Simulation summary

RPBE//r2SCAN+rVV10 gives the reaction O-SiH3* + AcOH → O-SiH2(OAc)* + H2 (co-reactant's ligand exchange; following O-H* + SiH3(NiPr2) → O-SiH3* + HNiPr2; the grafted Si is bonded to one O of the surface) on α-cristobalite SiO2(101) with 4.9 single silanols per nm² (1.63 nm² cell) (remark: r2SCAN+rVV10 missed its lab check on barriers) an E$_a$ (from the adsorbed state) of 1.36 eV, a transition-state energy relative to the separated reactants of 1.10 eV and an E$_a$,rev (from adsorbed products) of 1.67 eV.
rev-vdW-DF2//r2SCAN+rVV10 gives the reaction N-H* + N-Sn(NMe2)3* → (N)2Sn(NMe2)2* + HNMe2 (later ligand exchange; following N-H* + Sn(NMe2)4 → N-Sn(NMe2)3* + HNMe2; the grafted Sn is bonded to one NH of the surface) on (0001)-oriented beta-Si$_3$N$_4$ with surface concentrations of 6.0 NH$_2$/nm2 and 6.0 NH/nm2 (1.50 nm² cell) (remark: r2SCAN+rVV10 missed its lab check on barriers; may be largely strain) a barrier height ΔE‡ of 1.09 eV and an E$_a$,rev (from adsorbed products) of 0.86 eV.
rev-vdW-DF2//r2SCAN+rVV10 gives the reaction SiH4 → SiH3* + H* (dissociative adsorption) on bare α-Al2O3(0001) (1.37 nm² cell) (remark: r2SCAN+rVV10 missed its lab check on barriers; other bonds change too) an E$_a$ (from the adsorbed state) of 0.28 eV, a transition-state energy relative to the separated reactants of -0.22 eV and an E$_a$,rev of 1.91 eV.
r2SCAN+rVV10 predicts that the etch step *NiCl + *Cl → NiCl2(g) (the Ni is an adatom, and takes Cl from the terrace) on Ni(111) with 4.8 Cl/nm² on the terrace (0.83 nm² cell) (remark: not checked against measurements; another form of the site takes a further ligand with no barrier; the saddle may be that of another motion) has a ΔE‡ of 0.13 eV and an E$_a$,rev (from the adsorbed products) of 0.26 eV.
rev-vdW-DF2//r2SCAN+rVV10 predicts that the etch step (*Si)SiBr3 + Br(g) → *Si• + SiBr4(g) (Br• breaking the last Si-Si back bond; once the site has reacted with 2 HBr) on Si(100)-(2×1):H with one H on each dimer atom (1.18 nm² cell) (remark: r2SCAN+rVV10 missed its lab check on barriers; a barrierless path may exist; semilocal DFT tends to lower or remove radicals' barriers; the path was followed in a higher electronic state) has an intrinsic activation energy (relative to the adsorbed reactant) of 0.55 eV and an E$_a$,rev (from the adsorbed products) of 1.94 eV.
r2SCAN+rVV10 predicts that the reaction C(CH3)3* → H* + CH2C(CH3)2(g) (β-hydride elimination; the group's β H atom goes to the Ga atom that bore the alkyl) at a threefold atom at the trench's edge and the dimer atom that it bears (Ga-C(CH3)3 and bare As) on otherwise clean GaAs(001)-β2(2×4) (2.55 nm² cell) (remark: not checked against measurements) has a forward reaction barrier, E$_a$,fwd of 1.40 eV, an activation energy of the reverse reaction starting from the adsorbed products of 0.47 eV and a max(E$_j$ − E$_i$) over all states i and later states j of the reaction path, including the desorbed state of 1.40 eV.
r2SCAN+rVV10 predicts that the etch step (*Ge)SiH2(OH) + H(g) → *Ge• + SiH3(OH)(g) (H• breaking the last Si-Ge back bond, from the Si side) on Ge(111) terminated with one H per outermost Ge atom (1.25 nm² cell) (remark: this method missed its lab check on barriers; no saddle was found; semilocal DFT tends to lower or remove radicals' barriers) has a forward activation energy, relative to the initial state (IS) of 0.00 eV and a largest cumulative energy rise from any state to a later one on the reaction and desorption pathway of 0.25 eV.
r2SCAN+rVV10 predicts that the reaction O-H* + MgCp2 → O-Mg(C5H5)* + CpH (first ligand exchange) on hydroxylated HfO$_2$ (monoclinic) (001), 7.6 bridging OH/nm^2 (1.06 nm² cell) (remark: this method missed its lab check on barriers; a higher saddle may lie on the way) has an activation barrier from the adsorbed state of 0.32 eV, a transition-state energy relative to the separated reactants of -0.87 eV and an activation energy of the reverse reaction starting from the adsorbed products of 0.70 eV.